Computed values

Formula, Case, Functional, Remark, ⁶⁷Zn electric quadrupole coupling e²qQ/h [MHz], Integrated spin magnetization in the atom's Voronoi volume [electrons]
ZnO, "sulfur replacing oxygen, charge +1, spin 1/2, about C1 symmetry, nucleus: Zn with 3 O at 1.93 to 1.94 Å and 1 S at 2.28 Å, 2.28 Å from the atom with the most spin, the higher in isotropic coupling's size of 2 such", DD-PBE0 on HSE06 geometries, this charge is never the stable one; not fully relaxed; probably depends on the cell's size; sensitive to the k-mesh, 26.5, 0.032